Computed values

[GGA-PBEsol] ordered Ca3Si0.5Ge0.5O in Fm-3m (remark: doubtful: the cell and its end members may not have kept one structure): energy of mixing from Ca3GeO and Ca3SiO in the Pm-3m structure = 0.024 meV/atom